Formula; Symmetry; Case; Functional; Remark; Result; observed
In6Al5GaP10As2; P1; -; LDA; doubtful: it includes the strain energy of another functional's geometry; E_mix (ref. In3Ga3P5As and In3Al3P5As, both Cm) 0.714 meV per atom; -
Ge2BiSbTe5; Cm; -; PBEsol; -; volume 31 A^3/atom; -
InAlO3; R32, no. 155; -; PBE; -; "lattice parameter along the a axis 5.240 Å; c lattice constant 13.76 Å; crystallographic density Dx 5.778 g/cm^3; mean distance to the closest neighbouring atom 1.991 Å; avg. distance from Al to its 6 NNs 1.972 Å"; -
Al3Zn; Pm-3m; (111) surface, 13.9 Å film; PET-MAD-S 1.6 (machine-learned potential); -; surface energy per unit area 0.9 J m⁻²; -
rutile HfO2(100) surface; -; 9.6 Å film; LDA; doubtful: it includes the strain energy of another functional's geometry; surface energy per unit area 1.6 J m⁻²; -
CdP2; Pna21, no. 33; neutral point defect Va(P) (site 1 of 2), 24-atom cell, Cd-rich; PBEsol+D3(BJ); -; E_form 2.3 eV; -
HfCl4; P2/c, no. 13; -; vdW-DF-C09; doubtful: it includes the strain energy of another functional's geometry; E_form -2.1 eV per atom; formation enthalpy = -233.9 kcal/mol
HfWN2; P-6m2, no. 187; neutral point defect Hf(W), 36-atom cell; PBE; -; "average displacement of first-nearest-neighbor atoms away from the defect site 0.062 Å; greatest distance moved by any host atom 0.063 Å"; -
NiAl3; C2/m; (010) surface, 8.3 Å film; WC; -; density of states within about 0.2 eV of the Fermi energy 0.414 states/eV per atom; -
PtNiAl2; Pmmm; (110) surface, 10.6 Å film; LDA (VWN); doubtful; density of states within about 0.2 eV of the Fermi energy 0.419 states/eV per atom; -
MgCd5S3Se3; P3m1; neutral H interstitial, 36-atom cell, from the pure elements; PBE; -; E_form 1.6 eV; -
Al5InGa2N6As2; Imm2, no. 44; -; r2SCAN+rVV10; doubtful: the k-mesh, or the interpolation on it, may be too coarse; density of states within about 0.4 eV of the Fermi energy 0.069 states/eV per atom; -
InGa2PAs2(11-20) surface; P3m1, no. 156; 4.1 Å film; PBE0; -; electron affinity (EA) 3.1 eV; -
Ge3N4; I-43d, no. 220; neutral point defect Ge(i), 28-atom cell, N-rich; PET-OMat-S (machine-learned potential); -; E_form 7.4 eV; -
Na2MnCl4; Pbam; neutral Cl vacancy (5-fold site), 28-atom cell; PBEsol; -; "average displacement of first-nearest-neighbor atoms away from the defect site 0.257 Å; greatest distance moved by any host atom 0.272 Å"; -
AuCu3-type ScIn3(111) surface; -; 10.3 Å film; PBE; doubtful: it includes the strain energy of another functional's geometry; surface energy per unit area 0.5 J m⁻²; -